- hexagonal Cs$_{2}$Co$_{2}$O$_{5}$ (space group P6$_{3}$): r2SCAN+U calculated density 3.70 g/cc, energy above the convex hull of competing phases 105 meV/atom